Computed values

When a 4-atom Pd cluster on bare RuAl(110) (lowest form found, unreacted with the surface) is calculated with PBEsol (remark: the same calculation in r2SCAN+rVV10 missed its lab check), the per-atom dissociation energy of the supported cluster into isolated adatoms is 0.15 eV, the single-atom removal energy, referenced to an isolated adatom on the surface is 0.24 eV, the E_form per atom (vs. bulk metal) is 0.00 eV, the per-atom atomisation energy of the adsorbed cluster into gas-phase atoms, leaving the clean slab is 4.45 eV and the splitting energy into 2-atom + 2-atom adsorbed clusters is 0.44 eV. When the surface reaction CHCHC_ads → C2H2_ads + C_ads over Rh(100) is calculated with RPBE//rev-vdW-DF2 (remark: not checked against measurements), the ΔE_rxn (species adsorbed separately) is -1.07 eV. When Sn-doped InN (P63mc, 6.25% of In sites substituted, 2.0×10²¹ cm⁻³) (periodic dopants in charge state q = 0, undoped lattice parameters from r2SCAN, w/o SOC) is calculated with HSE06 on r2SCAN geometries (remark: this method missed its lab check), the Fermi level relative to the valence band maximum is 2.571 eV, the upward shift of the absorption onset energy is 2.191 eV, the electron conductivity effective mass is 0.512 m_e and the unscreened Drude plasma energy is 2.32 eV. We ran HSE06 on r2SCAN geometries on an O atom (bonded to 3 In and 1 Zn; to 2 In and 1 Zn without the defect; 3.54 Å from the defect) at interstitial H (charge +1; as a hydroxyl; nearest metals Zn at 2.3 Å, Zn at 2.4 Å, In at 2.7 Å, Zn at 2.9 Å and In at 2.9 Å) in amorphous indium-zinc oxide (2:1 In:Zn) (remark: such values missed their lab check; a learned potential made the glass) and found that its electric quadrupole coupling constant C_Q of the O-17 nucleus is -1.32 MHz.